Crystal	Symmetry	Method	Formation energy from the elements [eV/atom]
K₃Sb₂	P4/mbm	r2SCAN	-0.51
AgBiSeCl2	Cmcm	r²SCAN+rVV10	-0.77
CsTlBr₄ (cesium tetrabromothallate(III))	I4₁/a	r²SCAN+rVV10	-1.09
KBe₄As₂Se₂	Amm2	rev-vdW-DF2	-0.49
Gd₂Tl	P6₃/mmc	r2SCAN	-0.39
LiRhAs	Pnma	r2SCAN	-0.71
LiFeAs2O7	P21	r²SCAN+U	-1.67
Mn₃Ir	P6₃/mmc	r2SCAN	-0.34
(SO₂)(SOF₂)	P1	r²SCAN+D4	-1.37
Ca₂Pd₂Ga	C2/c	r²SCAN+rVV10	-0.78
Mg2ZnGa	Fm-3m	r2SCAN	-0.10
Mg2AsN3	Cc	HSE06	-0.51